Calculated properties

Li4Mn3Cr(PO4)4 [Pm] / r2SCAN+U / avg. spin mag. moment per Cr (own + induced): 4 μ_B
ScMgPtGa [#216] / r²SCAN / Bader volume averaged over Sc sites: 10.7 Å^3 / Bader volume averaged over Mg sites: 5.6 Å^3 / Bader volume averaged over Pt sites: 30.3 Å^3 / Bader volume averaged over Ga sites: 22.2 Å^3